First-principles data

scalar-relativistic r²SCAN run on pair of neutral Rh and I atoms in vacuum, lowest-energy electronic solution found, interaction potential in units of the bare nucleus–nucleus Coulomb energy (remark: not checked against measurements) finished: screening function at r = 0.35 Å = 0.0914, screening function at r = 0.4 Å = 0.0722, screening function at r = 0.45 Å = 0.0588, screening function at r = 0.5 Å = 0.0486, screening function at r = 0.6 Å = 0.0332, screening function at r = 0.7 Å = 0.0223
RPBE//rev-vdW-DF2 run on the reaction chain-C6* → 2 CCC* on Mo(110), chain-C6: a chain of bare carbon atoms finished: activation barrier relative to the adsorbed reactant = 1.31 eV